[DFT (r2SCAN)] N_O + F near the interface of amorphous SiO2 on amorphous InGaZnO4, 3.0 Å from interface 1 on the amorphous InGaZnO4 side (remark: one site in one model; includes a wider rearrangement of the stack; an unsure charge correction; its depth differs with its charge; not checked against measurements): binding energy (positive if bound) relative to interstitial F 5.1 Å into the amorphous InGaZnO4 (Fermi level at the VBM of amorphous InGaZnO4) = 1.11 eV, binding energy (positive if bound) relative to interstitial F 5.1 Å into the amorphous InGaZnO4 (Fermi level at mid-gap of amorphous InGaZnO4) = 1.11 eV, binding energy (positive if bound) relative to interstitial F 5.1 Å into the amorphous InGaZnO4 (Fermi level at the CBM of amorphous InGaZnO4) = 0.41 eV